DFT results

Q: What does HISS give for O vacancy with added F near the amorphous Al₂O₃/amorphous SiO₂ interface (0.6 Å into the a-Al₂O₃ from interface 1) (remark: one site in one model; a metastable level in HSE06; includes a wider rearrangement of the stack; the same calculation in HSE06 missed its lab check)?
A: The thermodynamic transition level ε(0/-1) relative to the valence band maximum of amorphous Al₂O₃ is 4.41 eV.